Computed values

- IrCo2NiAl4 (Pmmm): MACE-MPA-0 (machine-learned potential) bulk modulus 199 GPa